## OH-terminated α-quartz SiO2(0001) (geminal silanols, 9.7 OH/nm²), etch step (*O)SiF3 + SF4(g) → *OSF3 + SiF4(g) (SF4 breaking the last Si-O back bond; once the site has reacted with 1 HF), 1.44 nm² cell
RPBE//r²SCAN+rVV10 results
remark: not checked against measurements; a better way to the gas may need less
desorption energy of the gas-phase product: -0.62 eV